Simulation summary

Compound & Symmetry & Functional & Remark & Energy of mixing from Sc5AgS8 and Sc5AgSe8 in the F-43m structure [meV/atom] \\
\hline
Sc$_{5}$AgSe$_{4}$S$_{4}$ & Imm2, orthorhombic & SCAN0 & doubtful: it includes the strain energy of another functional's geometry & 4.974 \\